With optB88-vdW//rev-vdW-DF2, we obtain for cyclo[CH(SiCl)CHCHCHCH] adsorbed on Si-terminated Mo3Si(110) (remark: the same calculation in rev-vdW-DF2 missed its lab check) an energy of formation from HCl(g), SiH4(g), CH4(g) and H2(g) of 3.64 eV.
With optB88-vdW//rev-vdW-DF2, we obtain for HMe-amd adsorbed on Ni(111) (HMe-amd: N,N'-dimethylacetamidine) (remark: the same calculation in rev-vdW-DF2 missed its lab check on binding energies) an adsorption Gibbs free energy ΔG_ads(T, p) at T = 200 °C and p = 10 Pa, harmonic approximation of -0.09 eV, an adsorption Gibbs free energy ΔG_ads(T, p) at T = 300 °C and p = 10 Pa, harmonic approximation of 0.23 eV and an adsorption Gibbs free energy ΔG_ads(T, p) at T = 400 °C and p = 10 Pa, harmonic approximation of 0.54 eV.
With RPBE//rev-vdW-DF2, we obtain for CH2NH adsorbed on the Co(0001) surface (remark: the same calculation in rev-vdW-DF2 missed its lab check) a surface binding energy of the adsorbate, E_b (negative if bound) of -0.56 eV and a formation energy E_f with respect to gaseous CH4, NH3 and H2 of 1.89 eV.
With r2SCAN+rVV10, we obtain for a freestanding HfO2 membrane with (001) faces and 6 cation layers, derived from the polar oIII polymorph (Pca2_1) (polar axis c, with 1 × (O replaced by 2 F) on each face per 26 Å² cell, faces named by its polarization as cut) (remark: not checked against measurements; the film left that phase as it relaxed, and what it became depends on the search) an excess normal force per unit width per face along the 5.01 Å cell edge (positive in tension) of -3.37 N/m, an excess in-plane normal force per unit width per face perpendicular to the 5.01 Å cell edge (positive in tension) of 2.47 N/m and an excess shear stress abs(σ_12) per slab surface (axis 1 along the 5.01 Å lattice vector) of 0.37 N/m.